Q: What does DFT (r2SCAN) give for Ga<sub>2</sub>CuMg<sub>8</sub> in C2/m?
A: The 3d-projected local density of states at the Fermi level per eV per copper atom is 0.043, the 4s-projected local density of states at the Fermi level per eV per gallium atom is 0.050 and the 4p-projected local density of states at the Fermi level per eV per gallium atom is 0.57.

Task: estimate the DFT (r2SCAN) result for Yb2Pd3Ge5 in Ibam.
Answer: 5d-projected local density of states at the Fermi level per eV per ytterbium atom 0.30, 4f-projected local density of states at the Fermi level per eV per ytterbium atom 0.91, 4d-projected local density of states at the Fermi level per eV per palladium atom 0.17, 4s-projected local density of states at the Fermi level per eV per germanium atom 0.056 and 4p-projected local density of states at the Fermi level per eV per germanium atom 0.27